Q: What does r2SCAN meta-GGA give for trigonal GaAl$_{2}$N$_{3}$ in P3m1 (-2% equibiaxial strain in (0001))?
A: The energy relative to the unstrained structure is 14.54 meV per atom and the mean in-plane stress (negative in compression) is -10.87 GPa.